With r2SCAN, we obtain for GaSbO4 (I4_1md, tetragonal) a phonon contribution to the Helmholtz free energy (T = 50 K) of 76 meV/atom, a phonon contribution to the Helmholtz free energy (T = 100 K) of 75 meV/atom, a phonon contribution to the Helmholtz free energy (T = 200 K) of 68 meV/atom, a phonon contribution to the Helmholtz free energy (T = 298 K) of 55 meV/atom, a phonon contribution to the Helmholtz free energy (T = 600 K) of -20 meV/atom and a phonon contribution to the Helmholtz free energy (T = 1000 K) of -173 meV/atom.

With r2SCAN, we obtain for AuHf (P4/nmm, tetragonal) a phonon contribution to the Helmholtz free energy (T = 50 K) of 19 meV/atom, a phonon contribution to the Helmholtz free energy (T = 100 K) of 13 meV/atom, a phonon contribution to the Helmholtz free energy (T = 200 K) of -14 meV/atom, a phonon contribution to the Helmholtz free energy (T = 298 K) of -53 meV/atom, a phonon contribution to the Helmholtz free energy (T = 600 K) of -216 meV/atom and a phonon contribution to the Helmholtz free energy (T = 1000 K) of -493 meV/atom.